Simulation summary

formula	space group	system	method	remark	result
bromine-terminated silicon (100) in the 2×1 reconstruction (one Br at each end of every dimer)	-	one impact of a neutral 25 eV Xe atom, perpendicular incidence, path 0.93 Å from Br lying 2.1 Å above the top and 0.70 Å from Si lying at the top itself, slab temperature 0 K, depths referenced to the highest host atom, positive downward	r²SCAN molecular dynamics	one trajectory, not a mean	kinetic energy of the target slab 1.3 fs into the simulation 0.00 eV; kinetic energy of the target slab 11.6 fs into the simulation 0.00 eV; kinetic energy of the target slab 22.3 fs into the simulation 0.01 eV; kinetic energy of the target slab 33.3 fs into the simulation 0.15 eV; kinetic energy of the target slab 45.7 fs into the simulation 3.10 eV; kinetic energy of the target slab 48.7 fs into the simulation 4.96 eV
Ta2N	P-31m	Fe migration by the vacancy mechanism, on Ta's site, paired with a vacancy of Ta	optB86b-vdW on r²SCAN geometries	not checked against measurements; activation energies built on it missed their lab check	in-plane migration barrier, (001) plane 3.03 eV; upper limit on the migration energy for diffusion in all three dimensions 3.33 eV; E_saddle,max (solute hops) − E_min (solute–vacancy pair) 1.89 eV
Mo	Im-3m	cleavage through a sheet of Ag on Mo sites in the (100) plane, 2.52 Ag per nm² or 1 per 4 primitive cells of the plane, neutral cell, cut between atomic planes 1.58 Å apart	r²SCAN+rVV10 on r²SCAN geometries	the same calculation in r2SCAN missed its lab check; r2SCAN probably overstates the clean faces' magnetism	relaxed ΔW_sep per Ag atom (bulk-to-surface E_seg, negative if embrittling) -2.82 eV; relative change in relaxed work of separation with respect to the pure crystal -15.2 %
hydroxylated m-ZrO2(001) with 7.5 bridging OH/nm²	-	band of the O-H stretch of hydrogen-bonded OH bonded to two Zr (3 modes per cell) at the reacting site before the step O-H* + MoO2Cl2 → O-MoO2Cl* + HCl, A_cell = 1.1 nm²	rev-vdW-DF2	not checked against measurements	infrared band strength per cell for out-of-plane polarisation 12 km/mol
interfacial In dangling bond backed by two P and one O, with F added, in Al2O3 on In-terminated InP(001)	-	0.4 Å below interface 1 on the InP side, top Al2O3/cation-terminated InP(001) interface	HISS	one site in one model; the site was built around H, so may be tight; a lower structure may be missing; the passivant also bonds to other atoms; not checked against measurements	binding energy E_b referenced to an isolated F atom, positive for a bound state, with the defect charge unchanged at 0 5.18 eV; E_b vs. free F atom (E_F = E_c of InP, > 0 if bound) 5.18 eV
pristine Cu(100)	-	reacted W(CO)6 (split into C5O5W (on Cu) and CO (on Cu)), surface concentration Γ = 0.99 nm⁻²	r²SCAN on r²SCAN+rVV10 geometries	other products may be lower	work function of the adsorbate-covered surface 5.18 eV
wurtzite-phase AlN in which phosphorus occupies 4.17% of the anion positions	-	no applied stress, Al48P2N46 supercell, polarity inversion in 48 f.u. via the lowest-energy unconstrained route found	r2SCAN	not checked against measurements	ferroelectric switching barrier 90.1 meV per formula unit
a-InZnO (In:Zn = 2:1)	-	In atom (bonded to 6 O; 3.76 Å from the defect) at interstitial H (charge +1; as a hydroxyl; nearest metals In at 2.6 Å, Zn at 2.6 Å, In at 2.7 Å, In at 2.7 Å and In at 3.0 Å)	r2SCAN	not checked against measurements; a learned potential made the glass; includes a lasting rearrangement of the glass; without the cell's charged background, about 0.2 eV higher per unit of positive charge; with the core hole its sign may differ	initial-state In 1s core-level binding energy shift relative to the In average in the defect-free film 0.21 eV; initial-state indium 1s core-electron binding energy minus that of the same atom without the defect -0.15 eV
a-In–Ga–Zn–O with cation ratio In:Ga:Zn = 2:3:1	-	O atom (bonded to 2 In and 1 Ga; 2.57 Å from the defect) at an O vacancy with one H 5.5 Å away (charge +1; as H on metal; the missing O was bonded to 1 In and 2 Ga; the metals nearest to the vacant site are Ga at 1.8 Å, Ga at 2.1 Å, In at 2.3 Å, Ga at 2.8 Å and Ga at 3.3 Å)	r2SCAN	not checked against measurements; a learned potential made the glass; without the cell's charged background, about 0.2 eV higher per unit of positive charge; with the core hole its sign may differ	initial-state O 1s core-level binding energy shift relative to the O average in the defect-free film -0.31 eV; initial-state oxygen 1s core-electron binding energy minus that of the same atom without the defect 0.23 eV
α-quartz silica	-	Cu_i-C_O pair, minimum-energy configuration at every charge state	DD-r²SCAN	the supercell may bias an open shell's anisotropy; not checked against measurements	minimum principal component of the elastic dipole tensor for q = 0 (positive = expansive) 2.7 eV; second-largest principal component of the elastic dipole tensor for charge state 0 (positive if the defect expands the lattice) 4.9 eV; largest principal value of the elastic dipole tensor in charge state 0 (positive for lattice expansion) 10.5 eV
pristine (0001) facet of hexagonal-phase La2O3	-	surface O atom (bonded to 4 La; 0.8 Å below the adsorbate-free surface's top heavy atom) beside reacted HCOOH (split into CHO2 (on La) and H (on O)), surface concentration Γ = 0.83 nm⁻²	PBEsol ΔSCF on r²SCAN+rVV10 geometries	its lab check passed, but had no case like this; the substrate's O line converged slowly; other products may be lower; a little less sure, as it converged slowly	XPS chemical shift of O 1s from the substrate component -0.11 eV
a shorted capacitor of polar (Pca21) HfO2 (001) between Ti-ended TiN(111) electrodes	-	8 cation planes thick, rock-salt TiN strained to fit the film, abrupt single-domain model, polarization counted from cubic fluorite, with 1/2 O removed and 1/2 N added for each outermost cation at its top interface, polarized toward the top interface	TASK on r²SCAN+rVV10 geometries	not checked against measurements; a band edge is near the Fermi level in r2SCAN+rVV10, so carriers may spill into the film	out-of-plane internal field E_int in the film (positive if parallel to the polarization) -6.5 MV/cm
a-In–Ga–Zn–O with cation ratio In:Ga:Zn = 1:1:4	-	undefected host, quenched structure no. 6	r²SCAN ΔSCF	such values missed their lab check; a learned potential made the glass	shift in the average binding-energy separation (O 1s minus In 3d) with respect to crystalline In2O3 0.06 eV; offset of the mean oxygen 1s minus gallium 2p binding-energy difference from the crystalline beta-Ga2O3 value -0.15 eV; shift in the average binding-energy separation (O 1s minus Zn 2p) with respect to crystalline ZnO -0.24 eV
pristine Ta(110)	-	ordered monolayer of the thiol C6H5F9S (R-SH → RS* + ½ H2, R = 1H,1H,2H,2H-perfluorohexyl), coverage 3.26 molecules nm⁻², 1 per surface cell	optB88-vdW on rev-vdW-DF2 geometries	this kind of calculation missed its lab check; such changes were mostly too negative; noisy by about 0.05 eV	WF shift vs. uncoated substrate -0.04 eV
one F atom on free-standing monolayer h-BN with a vacancy cluster of one N and its three nearest neighbours	-	-	RPBE-D3(0) on r²SCAN+rVV10 geometries	r2SCAN+rVV10 missed the one such barrier measured; bonds of the sheet break open; a lower site may be missing; only between two bound sites, not for getting free; leaving the opening costs more; partly strain, at r2SCAN+rVV10's lattice constant	permeation barrier across the sheet relative to the landing site 0.79 eV
gas-phase dissociative electron attachment e⁻ + TiCl3(OEt) → TiCl2(OEt)⁻ + Cl	-	-	CCSD(T)//ωB97X-D3(BJ)	not checked against measurements; some of this molecule's thresholds have a large triples correction	thermodynamic energy threshold E_thr at 0 K 2.93 eV
planar-constrained hexagonal h-AlN with 16.7% of the cations replaced by Zn and 16.7% by Zr	-	Al32Zn8Zr8N48 SQS supercell, one configuration, coherent with wurtzite (0001) at +1% biaxial strain	PBEsol	not checked against measurements	energy relative to the wurtzite film 219.2 meV per formula unit
zinc-blende InP	F-43m	Ni on In's site, charge -1, 2 unpaired electrons, no free-carrier scattering	r²SCAN + T-matrix and Boltzmann transport	this method missed its lab check on dopants that give free carriers; the defect's scattering is probably a little low; leaves out scattering by the defect's spin or reorientation; rough, as it's largely extrapolated to long waves	κ_lat(300 K) at a defect concentration of 1×10²¹ cm⁻³ 6.09 W/(m·K)
zirconium carbide (ZrC)	No. 225	point defect Pt_Zr, Δμ_i ≤ 0 and vacancy E_f ≥ 0 as the only bounds on the rich limits, no limits from other compounds	optB86b-vdW on r²SCAN geometries	not checked against measurements	dissolution energy of Pt from bulk Pt (Zr-rich) 4.23 eV; dissolution energy of Pt from bulk Pt (C-rich) 3.04 eV
gas-phase protolysis Rh(hfac)(CO)2 + (CH3)2NNH2 → Rh(CH3N(CH3)NH)(CO)2 + Hhfac	-	Hhfac: hexafluoroacetylacetone (enol), hfac: hexafluoroacetylacetonate	r²SCAN-D4//ωB97X-D3(BJ)	the same calculation in ωB97M-V missed its lab check on transition metals' reaction enthalpies	298 K reaction enthalpy 57.9 kJ/mol
pristine Pt(111)	-	N atom (in FN; bonded to F, and to Pt of the surface) of reacted NF3 (split into FN (on Pt) and 2 × F (on Pt)), surface concentration Γ = 0.94 nm⁻²	r²SCAN on r²SCAN+rVV10 geometries	other products may be lower	atoms-in-molecules (AIM) charge on N in the ground state 0.16 e; Bader charge of N with the core hole (hole charge included) -0.20 e; number of electrons gained by the adsorbate on core-hole formation from Bader analysis, which overestimates the charge transfer 1.19
Si vacancy (V_Si) near the SiO2/4H-SiC(1-100) interface	-	interface 1, 1.9 Å deep in SiC (4H polytype), site with C coordination number 4	HSE06	one site in one model; a metastable level; the defect moves or rebonds away from this site; a broken-symmetry spin state; this method missed its lab check; includes rebonding	vertical (0 → -1) level relative to the valence band maximum of 4H-SiC 3.19 eV; E(q = -1, geometry of q = 0) − E(q = -1, relaxed geometry) 0.55 eV; vertical (-1 → 0) level relative to the valence band maximum of 4H-SiC 1.18 eV; E(q = 0, geometry of q = -1) − E(q = 0, relaxed geometry) 1.46 eV; offset ΔQ of the potential energy minima in the configuration coordinate diagram, 0/-1 10.4 amu^½ Å
aqueous cleavage of the B-O bond of B(OH)F-OSi(OH)3 (a cluster model of borosilicate glass) by HO2⁻ (keeping its O-O bond)	-	extra explicit waters: 3, etchant: 1 M, mechanism: associative	LC-ωPBE-D3(BJ)/SMD//B3LYP-D4	this method missed its lab check	maximum Gibbs energy rise from the reactants or any minimum to a later transition state at 25 °C 85.5 kJ/mol; log10 of the pseudo-first-order Eyring rate constant per bond in s⁻¹ at 25 °C and 1 mol/L etchant -2.2
one H atom on free-standing monolayer 1H-WS2 with two S vacancies, one in each face and as close as they can be	-	-	r²SCAN+rVV10	barely checked against measurements	BE at the most stable site (vs. gas-phase atom, positive if bound) 2.52 eV; ΔE relative to ½ H2, deepest site -0.20 eV; change in adsorption energy from the pristine sheet to the deepest site, negative if more strongly bound -2.06 eV
Cl-covered In0.5Ga0.5As(110) at a coverage of 4.1 Cl atoms/nm², starting from the clean surface	-	A = 1.46 nm² per surface cell	RPBE//r²SCAN+rVV10	a rebuilt layer, which a real surface needn't reach; r2SCAN+rVV10 missed its lab check on level shifts; the alloy is an ordered stand-in	ΔE_vac vs. the unmodified surface (referenced to the potential deep in the slab) 1.26 eV
reaction Ni(dmap)2(g) + AlH3(N(CH3)3)(g) → NiAl(s) + 2 CH3N(CH3)CH2C(CH3)O(g) + N(CH3)3(g) + 5/2 H2(g)	-	dmap: 1-dimethylamino-2-propoxide	CCSD(T) with measured sublimation enthalpies and rev-vdW-DF2's formation energy of the solid	-	reaction enthalpy at 298 K 0.26 eV
gaseous ClF3	-	name: chlorine trifluoride	binary-encounter-Bethe (BEB) theory on G0W0 levels//ωB97X-D3(BJ)	not checked against measurements	electron energy at the peak of the ionisation cross section 109 eV
reaction Sc(MeCp)3* → Sc(MeCp)2* + (MeCp)* on Al/Sc-terminated Al3Sc(111) precovered with 2.0 (MeCp) per nm²	-	lateral cell area: 2.03 nm²	RPBE//rev-vdW-DF2	the barrier may be too high, as the path starts above the reactants' lowest state; the surface itself rearranges; the layer rearranges into a higher form than its reference, and a lower one may exist; any barrier to entering the layer is left out; no saddle, and the path may rise further	peak energy of the proposed reaction pathway with respect to the gaseous reactant 2.29 eV
hydroxylated monoclinic HfO2(001) surface (7.6 bridging OH/nm²)	-	surface Hf atom (bonded to 6 O, and to Br of the adsorbate; 1.1 Å below the adsorbate-free surface's top heavy atom) beside reacted HBr (split into Br (on Hf) and H (on O)), surface concentration Γ = 0.95 nm⁻²	PBEsol ΔSCF on r²SCAN+rVV10 geometries	its lab check passed, but had no case like this; other products may be lower; less sure for a transition metal in a compound	XPS chemical shift of Hf 4f7/2 from the substrate component 0.30 eV
cubic diamond (carbon)	-	point defect Li_i, electrically neutral, paramagnetic with 1 unpaired e⁻	r2SCAN	-	separation between lithium and its 10th closest neighboring carbon atom 1.97 angstrom; Li–C stretching force constant for the 10th nearest C atom 3.4 eV/Å²
Sn at the coincidence interface between Ru(0001) and bilayer graphene	-	substituting for Ru 3.3 Å from the interface plane, one solute atom per 0.82 nm², matched at 13:16 surface cells, rotated by 13.9°, graphene strained by -1% and -1%	r²SCAN+rVV10	not checked against measurements; an idealized interface, with no sites tried inside the graphene	impurity segregation energy with respect to the substitutional position in bulk Ru (negative = attractive) -0.09 eV
cubic Y2O3	Ia-3	Hf on Y's site next to N on O's site, charge +1, spin 1/2, on the Y site with 6 O at a mean 2.28 Å, about C1 symmetry, nucleus: N with 1 Hf at 2.14 Å and 3 Y at 2.40 to 2.50 Å, part of the defect and with the most spin	r²SCAN on HSE06 geometries	-	e²Qq/h (¹⁴N) 5.94 MHz; local spin population from Voronoi analysis 0.832 electrons